| Crystal | Symmetry | Theory | Remark | Energy of mixing from SrPd4Ag and SrPt4Ag in the F-43m structure [meV/atom] |
|---|---|---|---|---|
| rhombohedral AgPdPt3Sr | R3m | WC | doubtful: it includes the strain energy of another functional's geometry | -2.786 |